DFT results

With Boltzmann equation in r2SCAN, we obtain for β-Sr2SiO4 (space group P2_1/c) (temperature: 300) a mean lattice thermal conductivity in r2SCAN at 300 K of 1.82 W/(m K), a lattice thermal conductivity in its worst direction at 300 K by the Boltzmann equation in r2SCAN of 1.49 W/(m K), a ratio of the best direction's lattice thermal conductivity to the worst's at 300 K by the Boltzmann equation in r2SCAN of 1.54, a mean width of the phonons, as a share of their frequency, in r2SCAN at 300 K of 3.3 % and a share of the lattice thermal conductivity that is tunnelling between modes at 300 K by the Boltzmann equation in r2SCAN of 24.00 %. Calculations on rhombohedral GaF3 (space group R-3c) (temperature: 300) with Boltzmann equation in r2SCAN yield a mean lattice thermal conductivity in r2SCAN at 300 K of 11.5 W/(m K), a lattice thermal conductivity in its worst direction at 300 K by the Boltzmann equation in r2SCAN of 9.72 W/(m K), a ratio of the best direction's lattice thermal conductivity to the worst's at 300 K by the Boltzmann equation in r2SCAN of 1.54, a mean width of the phonons, as a share of their frequency, at 300 K by the Boltzmann equation in r2SCAN of 1.92 % and a share of the lattice thermal conductivity that is tunnelling between modes at 300 K by the Boltzmann equation in r2SCAN of 3.57 %.